First-principles data

At the r2SCAN meta-GGA level, Hf4C3 (space group R-3m) (remark: without LO-TO splitting) shows an ω<sub>max</sub>(Γ) of 650 cm⁻¹.